First-principles data

A surface Pt atom (bonded to 9 Pt, and to Si of the adsorbate; 0.2 Å above the adsorbate-free surface's top heavy atom) beside the adsorbed product of the step SiH2Cl2 → SiH2Cl* + Cl* on clean (111) surface of platinum (adsorbed at a surface density of 0.94 × 10¹⁴ per cm²) was studied in r2SCAN ΔSCF on r2SCAN+rVV10 geometries (remark: its lab check passed, but had no case like this; the program warned about the relaxation's electronic state; the product may have lower forms), where its Pt 4f7/2 BE (vs. E<sub>F</sub>, one-point calibration to experiment) equals 71.72 eV, its XPS chemical shift of Pt 4f7/2 from the substrate component equals 0.66 eV, its initial-state term of ΔE<sub>B</sub>(Pt 4f7/2) relative to the substrate line equals 0.14 eV and its core-hole screening contribution to the Pt 4f7/2 BE shift relative to the substrate signal equals 0.52 eV.